First-principles data

Formula & Case & Theory & Remark & (+1/0) transition level above the valence band maximum under -2% biaxial (001) in-plane strain, for the lowest-energy orientation [eV] & (+1/0) transition level above the valence band maximum under +2% biaxial (001) in-plane strain, for the lowest-energy orientation [eV] & Thermodynamic transition level (+1/0) relative to the valence band maximum, uniaxial stress along [110] giving +1% strain, energetically preferred orientation [eV] \\
\hline
c-Si & sulfur–hydrogen complex (S$_{Si}$–H$_{i}$), in its lowest form at each charge & HSE06 & a charge isn't stable at this strain & 0.928 & 0.870 & 1.077 \\